tetragonal Ca4In2O (calcium indium oxide) in I4_1/amd, No. 141, (0 0 1) facet, t_film = 13.7 Å; HSE; work function 3.16 eV
monoclinic Ag-Cu compound Ag9Cu(1 0 0) slab in C2/m, No. 12, t_film = 9.9 Å; HSE; work function 4.12 eV